Simulation summary

compound; symmetry; case; method; remark; result
W; Im-3m; free-standing 0.73 nm thick (111) film, 8 atomic layers, 300 K, current along [1-21]; RPBE on rescaled r2SCAN geometries; "not checked against measurements; functionals differ widely on its moments"; "ballistic-limit G/W (chemical potential shift Δμ = -0.2 eV) 4.42 G₀/nm; ballistic-limit G/W (chemical potential shift Δμ = -0.1 eV) 5.22 G₀/nm; ballistic-limit G/W (chemical potential shift Δμ = +0.1 eV) 6.32 G₀/nm; ballistic-limit G/W (chemical potential shift Δμ = +0.2 eV) 5.23 G₀/nm"
Al; Fm-3m; free-standing 0.4 nm thick (100) film, 2 atomic layers, 300 K, current along [011]; r²SCAN; not checked against measurements; "ballistic Landauer conductance per width 8.59 G₀/nm; Sharvin conductance per unit cross section GSh/A 1.67 ×10¹⁵ S/m²; ballistic conductance per unit area relative to bulk 1.22; CRTA conductivity divided by the bulk value at identical τ 1.10"
Pt; Fm-3m, No. 225; freestanding 1.11 nm (110) film, 8-monolayer film, J ∥ [001], 300 K; PBEsol + non-self-consistent spin-orbit coupling; not checked against measurements; "ballistic-limit G/W (chemical potential shift Δμ = -0.2 eV) 13.5 G₀/nm; ballistic-limit G/W (chemical potential shift Δμ = -0.1 eV) 13.0 G₀/nm; ballistic-limit G/W (chemical potential shift Δμ = +0.1 eV) 13.3 G₀/nm; ballistic-limit G/W (chemical potential shift Δμ = +0.2 eV) 12.5 G₀/nm"
NbAs; I41md, No. 109; freestanding 1.18 nm (001) film, asymmetric slab of 8 atomic layers, ordered N adlayer (8.3 atoms/nm²) on the Nb-terminated top surface, 300 K, transport along the lower-conductivity in-plane <100> direction; PBEsol + non-self-consistent spin-orbit coupling on rescaled r2SCAN geometries; not checked against measurements; "ballistic-limit G/W (chemical potential shift Δμ = -0.2 eV) 7.14 G₀/nm; ballistic-limit G/W (chemical potential shift Δμ = -0.1 eV) 6.66 G₀/nm; ballistic-limit G/W (chemical potential shift Δμ = +0.1 eV) 4.05 G₀/nm; ballistic-limit G/W (chemical potential shift Δμ = +0.2 eV) 3.33 G₀/nm"
Ir; Fm-3m, No. 225; freestanding 3.08 nm (100) film, 16-monolayer film, J ∥ [011], 300 K; PBEsol + non-self-consistent spin-orbit coupling on rescaled r2SCAN geometries; not checked against measurements; "ballistic-limit G/W (chemical potential shift Δμ = -0.2 eV) 57.9 G₀/nm; ballistic-limit G/W (chemical potential shift Δμ = -0.1 eV) 58.3 G₀/nm; ballistic-limit G/W (chemical potential shift Δμ = +0.1 eV) 59.7 G₀/nm; ballistic-limit G/W (chemical potential shift Δμ = +0.2 eV) 60.2 G₀/nm"
Rh; Fm-3m, No. 225; freestanding 1.14 nm (100) film, slab of 6 atomic layers, ordered F adlayer (6.9 atoms/nm²) on the top surface, 300 K, transport along [011]; RPBE on rescaled r2SCAN geometries; not checked against measurements; "ballistic-limit G/W (chemical potential shift Δμ = -0.2 eV) 20.5 G₀/nm; ballistic-limit G/W (chemical potential shift Δμ = -0.1 eV) 19.6 G₀/nm; ballistic-limit G/W (chemical potential shift Δμ = +0.1 eV) 17.7 G₀/nm; ballistic-limit G/W (chemical potential shift Δμ = +0.2 eV) 17.9 G₀/nm"
Al3Sc; Pm-3m, No. 221; freestanding 0.72 nm (110) film, thickness 5 atomic layers, two Al-terminated surfaces, plus an ordered top-side F adlayer, areal density 4.2 at./nm², T = 300 K, I ∥ [001]; RPBE on rescaled r2SCAN geometries; not checked against measurements; "ballistic Landauer conductance per width 6.24 G₀/nm; Sharvin conductance per unit cross section GSh/A 0.662 ×10¹⁵ S/m²; ballistic conductance per unit area relative to bulk 1.15; CRTA conductivity divided by the bulk value at identical τ 0.788; ballistic conductance normalised by that of the bare film for the same transport direction 0.854"
Cu; Fm-3m, No. 225; freestanding 0.41 nm (111) film, 2-monolayer film, J ∥ [1-21], 300 K; RPBE on rescaled r2SCAN geometries; not checked against measurements; "ballistic Landauer conductance per width 6.30 G₀/nm; Sharvin conductance per unit cross section GSh/A 1.15 ×10¹⁵ S/m²; ballistic conductance per unit area relative to bulk 1.07; CRTA conductivity divided by the bulk value at identical τ 1.08"
CoAl; Pm-3m, No. 221; freestanding 0.73 nm (111) film, 9 atomic planes, both outermost planes Al, [1-21] transport at 300 K; PBEsol; not checked against measurements; "ballistic Landauer conductance per width 6.26 G₀/nm; Sharvin conductance per unit cross section GSh/A 0.662 ×10¹⁵ S/m²; ballistic conductance per unit area relative to bulk 1.48; CRTA conductivity divided by the bulk value at identical τ 1.29"
Ru; P63/mmc, No. 194; freestanding 2.35 nm (0001) film, 11-monolayer film, J ∥ [11-20], 300 K; RPBE on rescaled r2SCAN geometries; not checked against measurements; "ballistic Landauer conductance per width 45.4 G₀/nm; Sharvin conductance per unit cross section GSh/A 1.48 ×10¹⁵ S/m²; ballistic conductance per unit area relative to bulk 1.03; CRTA conductivity divided by the bulk value at identical τ 0.924"
TiN; Fm-3m, No. 225; freestanding 0.75 nm (110) film, 5-monolayer film, J ∥ [001], 300 K; r²SCAN; not checked against measurements; "ballistic Landauer conductance per width 7.74 G₀/nm; Sharvin conductance per unit cross section GSh/A 0.801 ×10¹⁵ S/m²; ballistic conductance per unit area relative to bulk 0.712; CRTA conductivity divided by the bulk value at identical τ 0.462"
Ag; Fm-3m, No. 225; freestanding 3.05 nm (110) film, 21-monolayer film, J ∥ [1-10], 300 K; r²SCAN; not checked against measurements; "ballistic Landauer conductance per width 36.1 G₀/nm; Sharvin conductance per unit cross section GSh/A 0.918 ×10¹⁵ S/m²; ballistic conductance per unit area relative to bulk 1.01; CRTA conductivity divided by the bulk value at identical τ 0.985"
Mo; Im-3m, No. 229; freestanding 1.12 nm (110) film, slab of 5 atomic layers, ordered Cl adlayer (7.1 atoms/nm²) on the top surface, 300 K, transport along [001]; RPBE on rescaled r2SCAN geometries; "not checked against measurements; the adsorbed atoms are so close that they probably repel and overlap"; "ballistic Landauer conductance per width 12.8 G₀/nm; Sharvin conductance per unit cross section GSh/A 0.885 ×10¹⁵ S/m²; ballistic conductance per unit area relative to bulk 0.710; CRTA conductivity divided by the bulk value at identical τ 0.526; ballistic conductance normalised by that of the bare film for the same transport direction 0.648"
WSi2; I4/mmm, No. 139; freestanding 0.68 nm (110) film, slab of 3 atomic layers, ordered H adlayer (5.6 atoms/nm²) on the top surface, 300 K, transport along [1-10]; PBEsol + non-self-consistent spin-orbit coupling on rescaled r2SCAN geometries; not checked against measurements; "ballistic Landauer conductance per width 3.92 G₀/nm; Sharvin conductance per unit cross section GSh/A 0.447 ×10¹⁵ S/m²; ballistic conductance per unit area relative to bulk 3.38; CRTA conductivity divided by the bulk value at identical τ 1.20; ballistic conductance normalised by that of the bare film for the same transport direction 0.601"
Co; Fm-3m; free-standing 0.69 nm thick (100) film, 4 atomic layers, 300 K, current along [001]; r2SCAN on rescaled PBEsol geometries; "not checked against measurements; a lower magnetic state may have been missed"; "ballistic-limit G/W (chemical potential shift Δμ = -0.2 eV) 11.9 G₀/nm; ballistic-limit G/W (chemical potential shift Δμ = -0.1 eV) 11.6 G₀/nm; ballistic-limit G/W (chemical potential shift Δμ = +0.1 eV) 12.6 G₀/nm; ballistic-limit G/W (chemical potential shift Δμ = +0.2 eV) 12.6 G₀/nm"
Ta; Im-3m; free-standing 3.98 nm thick (110) film, 17 atomic layers, 300 K, current along [001]; r²SCAN; not checked against measurements; "ballistic Landauer conductance per width 84.8 G₀/nm; Sharvin conductance per unit cross section GSh/A 1.65 ×10¹⁵ S/m²; ballistic conductance per unit area relative to bulk 0.938; CRTA conductivity divided by the bulk value at identical τ 0.871"